Computed values

| Compound | Space group | System | Method | Remark | Result |
|---|---|---|---|---|---|
| ZrHf₂Sc₈ | P1̄ | (001)-oriented surface, 13.7 Å thick film | r²SCAN | - | average distance from each atom to its closest neighbor 3.088 Å; slab thickness d between the centres of the outermost atoms 12.97 Å; minimum nearest-neighbour distance 2.970 Å |
| Zn₂Ti₃O | P4₁32 | (001)-oriented surface, 6.7 Å thick film | WC | - | DOS within ~0.2 eV of EF 0.907 states/eV per atom |
| Ir5Rh4 | I4/mmm | (001) surface, 5.7 Å film | r²SCAN | - | average distance from each atom to its closest neighbor 2.634 Å; slab thickness d between the centres of the outermost atoms 3.705 Å; minimum nearest-neighbour distance 2.629 Å |
| In₄SeS | C2/m | - | BLYP | - | E_form -0.4 eV atom⁻¹ |
| In5AlAs6 | C2 | Sn substituting for Al, 1 in 4 | r²SCAN | doubtful | substitution energy 1.5 eV |
| PbSi₂C₃ | P3m1 | substitutional P impurity at the Si site (site 1 of 4), 1 out of 12 | AM05 | doubtful: it includes the strain energy of another functional's geometry | substitution energy 1.6 eV |
| MgSr₂Sb₂ | Cmc2₁ | (100)-oriented surface, 4.7 Å thick film | SCAN+rVV10 | - | electron affinity χ 3.1 eV |
| Zn₃MgCd₄S₂Te₆ | Cm | - | PBEsol | - | atomic volume 29 Å³/atom |
| Al₈Mo₃ | C2/m | (100)-oriented surface, 13.5 Å thick film | HSE06 | - | workfunction 4.0 eV |
| Zn₃Hg₄MgS₈ | P3m1 | neutral S-site vacancy (site 2 of 8), 48-atom supercell | HSE06 | - | calculated width of the largest electronic gap close to EF 1.163 eV; calculated occupied-unoccupied gap 1.163 eV |
| GaNi₂La₂ | Cmmm | - | PBEsol | - | lowest zone-center optical phonon frequency (negative if imaginary) 73.16 1/cm |
| Li4HF3 | Pm-3m | neutral H vacancy, 32-atom cell | evGW0@r2SCAN | - | calculated occupied-unoccupied gap 4.838 eV |
| GaScY₆N₈ | P2/m | neutral native N interstitial, 32-atom supercell | HSE06 | - | calculated width of the largest electronic gap close to EF 0.208 eV; calculated occupied-unoccupied gap 0.000 eV |
| NbHf₆C₇ | R3̄m | neutral Hf-site vacancy (site 3 of 3), 42-atom cell, chemical potentials of the pure elements | HSE06 | doubtful: it includes the strain energy of another functional's geometry | defect formation enthalpy ΔHf 11.0 eV |
| WNb₃Ta₃ | Cm | - | r²SCAN | - | DOS within ~0.4 eV of EF 1.158 states/eV per atom; ΔE_mix vs. C2/m Ta₆W and C2/m Nb₆W 6.309 meV atom⁻¹ |
| Ba2TiSnO6 | Fm-3m | - | HSE06 | - | calculated width of the largest electronic gap close to EF 4.530 eV; calculated occupied-unoccupied gap 4.530 eV |